DFT results

## orthorhombic Ga4P3As [Amm2], neutral interstitial P (P_i), 32-atom cell, from the pure elements
PBEsol results
remark: doubtful: it includes the strain energy of another functional's geometry
E_form: 3.23 eV